Formula  System  Theory  Remark  C_Q(¹⁷O) [MHz]
amorphous InGaZnO4 generated with a cooling rate of 3 K/ps  O atom (bonded to 4 In; 3.80 Å from the defect) at an O vacancy holding one H (charge +1; as H on metal; the missing O was bonded to 1 In, 1 Ga and 2 Zn; nearest metals Ga at 1.9 Å, Zn at 2.1 Å, Zn at 2.5 Å, In at 2.6 Å and Ga at 3.5 Å)  HSE06 on r²SCAN geometries  such values missed their lab check; a learned potential made the glass  1.80